amorphous InGaZnO4 (cooled at 270 K/ps), Zn atom (bonded to 4 O at 1.93 to 2.09 Å), defect-free, quenched sample 4
functional: LAK on r²SCAN geometries
remark: such values missed their lab check; a learned potential made the glass; the sign means little, as η is near 1
C_Q(⁶⁷Zn): -18.6 MHz

clean W(110), reaction MoCl5 → MoCl4* + Cl* at a full inhibitor layer of trimethylamine (bound by NMe3 → C3H8N* + ½ H2; 3.4 per nm²), 1.48 nm² cell, gas at 10 Pa
functional: transition-state theory on r²SCAN+rVV10
remark: not checked against measurements; the product can fall back, so it assumes a further step that takes 1 s; with estimated vibrations
log10(r_net / s⁻¹) per site at 250 °C, competing reactions neglected: -1.5
log10(r_net / s⁻¹) per site at 400 °C, competing reactions neglected: -1.0
log10(r_net / s⁻¹) per site at 550 °C, competing reactions neglected: -0.6

Cu₂O(100) with 5.6×10¹⁴ cm⁻² bridging OH (copper native oxide model), reaction [C2H5O]* + Ru(tmm)(CO)3 → [C2H5O]Ru(tmm)(CO)2* + CO (Ru(tmm)(CO)3 = tricarbonyl(trimethylenemethane)ruthenium) at a full inhibitor layer of ethanol (bound by EtOH + OH* → C2H5O* + H2O; 5.6 per nm²), 1.43 nm² cell, gas at 10 Pa
functional: transition-state theory on r²SCAN+rVV10
remark: not checked against measurements; from a constrained structure, not a true saddle; the final products' energy is unknown; with estimated vibrations
log10(r_net / s⁻¹) per site at 150 °C, competing reactions neglected: -42.2
log10(r_net / s⁻¹) per site at 250 °C, competing reactions neglected: -34.3
log10(r_net / s⁻¹) per site at 350 °C, competing reactions neglected: -28.9

amorphous In-Ga-Zn oxide (In:Ga:Zn = 1:1:4), Zn atom (bonded to 4 O; 3.98 Å from the defect) at interstitial H (charge -1; as H on metal; nearest metals Zn at 1.6 Å, Zn at 1.7 Å, Zn at 2.9 Å, Ga at 3.2 Å and In at 3.5 Å)
functional: r2SCAN
remark: not checked against measurements; a learned potential made the glass; usually not the lowest form at this charge; includes a lasting rearrangement of the glass; without the cell's charged background, about 0.2 eV higher per unit of positive charge; with the core hole its sign may differ
initial-state chemical shift of the Zn 1s binding energy from its mean in the defect-free film: -0.09 eV
Zn 1s BE shift (initial state only, same atom, defective minus pristine): -0.05 eV

non-crystalline SiO₂ with 4.1 surface OH per nm², reaction O-H* + O-HfCl3* → (O)2HfCl2* + HCl (later ligand exchange; following O-H* + HfCl4 → O-HfCl3* + HCl; the grafted Hf is bonded to one O and one OH of the surface), 1.45 nm² cell
functional: r²SCAN+rVV10
remark: one patch of a glass that a learned potential made
R(H-Cl) in the transition-state geometry, new bond: 1.29 Å
R(O-H) in the transition-state geometry, bond broken: 2.32 Å
R(Hf-Cl) in the transition-state geometry, bond broken: 3.13 Å
lower bound on the size of the imaginary frequency along the reaction coordinate at the TS: 47 cm-1

an adatom of O on free-standing monolayer 1T-SnSe2
functional: dielectric-dependent range-separated hybrid r²SCAN
charge state with the lowest formation energy at midgap EF: 0.00 e
maximum stable defect charge q_max: 2 e
q_min (stable charge states): 0.00 e

Pca2₁ HfO₂ with 18.8% Sc on cation sites, compensated by vacancies on 4.69% of O sites, stress-free, one quasi-random Hf26Sc6O61 cell, single domain, axis 1 the long one and 3 along the polarization as counted from fluorite
functional: LDA
remark: not checked against measurements; the polar phase is strongly distorted; a more distorted form of the stress-free polar phase is lower; functionals disagree widely
d33: 2.2 pm/V
substrate-clamped piezoelectric response d33,f along c: 4.83 pm/V

process e⁻ + Zn(NCO)₂ → Zn(NCO)⁻ + NCO (DEA, gas phase)
functional: CCSD(T)//ωB97X-D3(BJ)
remark: not checked against measurements
thermodynamic threshold energy at 0 K: 2.31 eV

WO⁻ formation by electron attachment to gas-phase WOCl with loss of a neutral chlorine atom
functional: CCSD(T)//ωB97X-D3(BJ)
remark: not checked against measurements; some of this molecule's thresholds have a large triples correction
thermodynamic threshold energy at 0 K: 3.43 eV

SiH₄ on H-terminated Si₀.₅Ge₀.₅(100)-(2×1), with one H per dimer atom, coverage 0.82 per nm², intact
functional: RPA+rSE@PBEsol//r²SCAN+rVV10
remark: not checked against measurements; one random arrangement of the alloy
ΔE_ads (negative means binding): -0.22 eV

an isolated pair of neutral Ar and Sc atoms, lowest electronic state found, relative to the separate atoms
functional: scalar-relativistic MP2
remark: not checked against measurements
E_int at R = 0.2 Å: 7388.0 eV
E_int at R = 0.25 Å: 4765.1 eV
E_int at R = 0.3 Å: 3164.4 eV
E_int at R = 0.35 Å: 2165.9 eV
E_int at R = 0.4 Å: 1540.2 eV
E_int at R = 0.45 Å: 1131.1 eV

zinc-blende BP, Y_B, neutral, Y relaxed off the site
functional: PBEsol (partly with r²SCAN force constants) + T-matrix
remark: not checked against measurements; from a small supercell, whose images affect the defect strongly
resonance frequency for phonon scattering: 2.2 THz

amorphous In-Zn-O (In:Zn = 1:1) containing one interstitial N₂ molecule, at a site beside a void where it rests at charge 0 as an N2 molecule, with N bonded to Zn at 2.37 Å, and N bonded to Zn at 2.17 Å, Zn at 2.36 Å, Fermi level at the conduction band minimum, against N2 gas
functional: r2SCAN
remark: a learned potential made the glass; not checked against measurements; without dispersion; one site in one model
defect formation energy, q = 0: 2.12 eV

the reaction Rh(C2H4)2(Cp)* → Rh(cyclo[CCHCHCHCH])(C2H4)2* + H* on Al/Rh-terminated RhAl(110)
functional: rev-vdW-DF2
C-H bond length in the transition state (breaking bond): 1.59 Å
magnitude of the imaginary frequency at the transition state in the rigid-slab approximation: 618 cm-1
net Bader charge on the adsorbate in the activated complex: -0.14 e
ZPE difference between transition state and initial state: -0.17 eV

Cu-Cu contact between fcc (111) faces with interfacial N at 7.5 at/nm², listed from the bottom up, close-packed rows parallel, the two leads twinned
functional: r2SCAN
remark: an idealized interface; a lower structure may exist
average Bader charge of N atoms in the interlayer: -1.28 e
shortest N-Cu contact: 1.86 Å

sinoite (Si₂ON₂), Moᵢ
functional: HSE06
remark: a lower state may be missing; a further charge may be stable; this method missed its lab check
most positive thermodynamically stable charge state: 3 e

hydroxylated cubic bixbyite In₂O₃(111) at a bridging OH coverage of 3.4 per nm², band of the Mo-Cl stretch of Cl bonded to Mo (mixed with the skeletal bend at Mo bonded to Cl and three O; one mode per cell) at the reacting site after the step O-H* + MoO2Cl2 → O-MoO2Cl* + HCl, 1.8 nm² cell
functional: rev-vdW-DF2
remark: the product may have lower forms
⟨d⟩ of the stretching bonds: 2.272 Å

amorphous WO3 with 4.1 OH per nm² (a model of tungsten's native oxide), reaction O-H* + MoO2Cl2 → O-MoO2Cl* + HCl at a full inhibitor layer of butanethiol (bound by BuSH + OH* → C4H9S* + H2O; 4.1 per nm²), less one molecule per cell,, 1.46 nm² cell
functional: rev-vdW-DF2//r²SCAN+rVV10
remark: not checked against measurements; one patch of a glass that a learned potential made
transition-state energy relative to the separated reactants: 0.43 eV
transition-state energy relative to the adsorbed state: 1.17 eV
ΔETS = ETS(with inhibitor) − ETS(without inhibitor), best site on each surface: 0.54 eV
reaction energy with the products still adsorbed, referenced to the separated reactants: -0.82 eV
ΔEr for non-interacting reactants going to non-interacting products: -0.41 eV

amorphous In-Ga-Zn-O (In:Ga:Zn = 2:2:1), O atom (bonded to 2 In and 1 Ga; 3.35 Å from the defect) at interstitial H (charge +1; as a hydroxyl; nearest metals Ga at 2.3 Å, Ga at 2.4 Å, Ga at 2.6 Å, Zn at 2.7 Å and In at 2.7 Å)
functional: r2SCAN
remark: such values missed their lab check; a learned potential made the glass
¹⁷O quadrupole coupling C_Q (eQV_zz/h): 4.73 MHz
quadrupolar asymmetry: 0.31

bond-breaking step CHCHC* → CCHC* + H* on oxygen-precovered rhodium (111), 7.9 O nm⁻², 1.01 nm² cell
functional: harmonic transition-state theory on RPBE//rev-vdW-DF2
remark: the layer rearranges into a higher form than its reference, and a lower one may exist; the search may have missed a lower arrangement of the layer
log10(kf/s⁻¹) at 200 °C: 3.1
log10(kf/s⁻¹) at 300 °C: 4.9
log10(kf/s⁻¹) at 400 °C: 6.1
lg(k_rev/s⁻¹) at 300 °C, site-normalised, unit coverages: 10.5

bare WC(0001), ending in W, reaction SiMe3(NMe2) → SiC4H12N* + CH3* (SiMe3(NMe2) = (dimethylamino)trimethylsilane), 0.88 nm² cell
functional: RPBE//r²SCAN+rVV10
remark: not checked against measurements
energy change from isolated reactants to adsorbed products, surface annealed: -0.62 eV

amorphous gallium zinc oxide (Ga:Zn = 1:2 in atomic ratio) with interstitial hydrogen, 156-atom sample no. 1, Fermi level at the conduction band minimum, against ½H2
functional: HSE06
remark: a learned potential made the glass; not checked against measurements
defect formation energy at the lowest-energy site, q = +1: -0.41 eV
most-stable-site formation energy (charge -1, only hydridic H counted at -1): 0.12 eV
ΔEf of OH adjacent to two trapped electrons at its lowest-energy site (q = -1): 0.12 eV

180° domain wall on (010) in polar orthorhombic (Pca21) ZrO₂, with the tetragonal pattern reversed and the polar layers in register, which is locally Pbca, at -1% biaxial strain across the polar axis
functional: PBEsol
remark: not checked against measurements
domain-wall energy: -34 mJ/m²
barrier for the whole domain wall to move one step, with oxygen crossing the cation plane: 175.8 mJ/m²
polarization difference across the wall, with oxygen crossing the cation plane: 131.0 μC/cm²

wurtzite AlN with Ca on 16.7% of the cation sites and Zr on 16.7% of the cation sites, (0001) film at +2% biaxial strain, one quasi-random Al32Ca8Zr8N48 cell, single domain
functional: LDA
remark: not checked against measurements
piezoelectric tensor component e33: 2.64 C/m2
piezoelectric tensor component e31: -0.63 C/m2
piezoelectric tensor component e15: -0.22 C/m2
effective piezoelectric stress coefficient e31,f of a clamped film: -2.43 C/m2